DFT results

B4CO4 (I-4)
functional: DFT-PBEsol
volume: 6.7 Å³ per atom

ordered Mg0.8Zn0.2Se (I-4m2)
functional: DFT-r2SCAN
volume: 25.5 Å³ per atom

InAu2Ni (I4/mmm)
functional: SevenNet-l3i5 (machine-learned potential)
volume: 17.3 Å³ per atom

GaAuAg2F6 (C2/m)
functional: DFT-PBEsol
volume: 13.9 Å³ per atom

SnAl2Te (I-42d)
functional: SevenNet-0 (machine-learned potential)
volume: 31.2 Å³ per atom

Ni7Ir3 (C2/m)
functional: DFT-r2SCAN
volume: 11.6 Å³ per atom

Ga3Al2As5 (I-4m2)
functional: DFT-r2SCAN
volume: 22.8 Å³ per atom

Ru7NiSi12 (C222)
functional: DFT-PBEsol
volume: 13.5 Å³ per atom

Ga2AgLa2 (P4/mbm)
functional: DFT-r2SCAN
volume: 25.1 Å³ per atom

Rb8K4AsP3 (Imm2)
functional: SG4
volume: 38.3 Å³ per atom

SnCaBa (Pnma)
functional: DFT-r2SCAN
volume: 38.1 Å³ per atom

Co6LiZnGa4 (I4/mmm)
functional: DFT-PBEsol
volume: 11.2 Å³ per atom